Calculated properties

formula; space group; system; theory; longest distance from Ta to its first shell of neighbours [Å]; strain normal to the (010) plane [%]
monoclinic NbTaAsP; Pc; -1.6% biaxial strain parallel to (010); DFT-PBE; 2.618; 0.674